Crystal, System, Theory, Remark, Ns↑ − Ns↓ in the atom's PAW sphere [electrons], np↑ − np↓ within the atomic PAW sphere [electrons]
amorphous InGaZnO4, "O atom (neighbours Ga at 1.90 Å (which has 5 O), Zn at 1.98 Å (3 O), In at 2.19 Å (4 O), In at 2.42 Å (4 O); 2.84 Å from the defect) at an O vacancy (charge +1; the missing O was bonded to 2 In, 1 Ga and 1 Zn; nearest metals Zn at 2.2 Å, In at 2.2 Å, In at 2.4 Å, Ga at 2.8 Å and Zn at 3.2 Å)", HSE06 on r2SCAN geometries, a learned potential made the glass; it may ionize in a larger cell; this form is never the stable one in HSE06, 0.013, 0.055